Calculated properties

Task: estimate the r2SCAN meta-GGA result for Mg$_{2}$HfZr$_{3}$N$_{6}$ [C2/m, No. 12].
Answer: nearest neighbours (Hf–N) 2.23 Å, nearest neighbours (Zr–N) 2.25 Å and nearest neighbours (Mg–N) 2.26 Å